formula, space group, system, theory, remark, result
BuSH adsorbed on α-cristobalite SiO2(101) with 2.4 OSiMe3 and 2.4 OH per nm², -, "coverage 0.61 per nm², intact", RPBE-D3//r2SCAN+rVV10, "not checked against measurements; distant slab atoms move, so it may depend on the cell's size; one of several forms of this termination", adsorption energy (negative if bound) -0.55 eV
C2H4 adsorbed on the hydroxylated (110) surface of rutile SnO2 carrying 4.7 terminal and 4.7 bridging OH per nm², -, "coverage 0.78 per nm², intact", r2SCAN+rVV10, -, shortest non-bonded adsorbate C to surface H distance 2.40 angstrom; largest C-C bond length change upon adsorption 0.003 angstrom; largest change in C–H bond distance upon adsorption 0.001 angstrom
"amorphous mixed oxide of indium, gallium and zinc in the atomic proportions 1:1:4", -, "O atom (bonded to 1 In and 3 Zn; 3.31 Å from the defect) at an O vacancy holding one H (charge +1; as H on metal; the missing O was bonded to 4 Zn; nearest metals Zn at 2.0 Å, Zn at 2.0 Å, Zn at 2.0 Å, Zn at 3.0 Å and Zn at 3.4 Å)", LAK on r2SCAN geometries, such values missed their lab check; a learned potential made the glass, ¹⁷O NMR quadrupolar coupling parameter C_Q -1.58 MHz
cyclo[CH(SiH)CHCHCHCH] adsorbed on Co/Si-terminated CoSi2(110), -, -, rev-vdW-DF2, -, "net Bader charge of the adsorbate -0.95 e; adsorbate-induced work function change, one adsorbate per 1.21 nm² -0.66 eV; ω_max of the adsorbate (harmonic) 3091 cm-1"
formation of the Zn(NH2)⁺/H⁻ ion pair in electron collisions with free ZnH(NH2) molecules, -, -, B2GP-PLYP-D3(BJ)//ωB97X-D3(BJ), not checked against measurements, reaction threshold energy from thermochemistry at 0 K 10.83 eV
Ca5Hg3, I4/mcm, r2SCAN structure, r2SCAN + spin-orbit coupling, -, average carrier speed at the Fermi level 2.62 ×10⁵ m/s
gas-phase dissociative ionization e⁻ + GaCl3(py) → GaCl2(py)⁺ + Cl + 2 e⁻, -, py: pyridine, ωB97M-V//ωB97X-D3(BJ), not checked against measurements, reaction threshold energy from thermochemistry at 0 K 10.52 eV
isolated HfO2(111) slab of 5 cation planes constructed from the rhombohedral R3 phase, -, "indexed on a 5.1 × 5.1 × 5.1 Å cell, with 4 H2O taken up on each face per 44 Å² cell, faces named by its polarization as cut", PBEsol on r2SCAN+rVV10 geometries, "not checked against measurements; the film left that phase as it relaxed, and what it became depends on the search", "slab energy in excess of the bulk crystal and free H2O at 0 K, divided by the total area of both surfaces -0.668 J/m2; total energy referenced to the bulk monoclinic (P21/c) crystal and isolated H2O molecules at T = 0 K 8.8 meV per cation"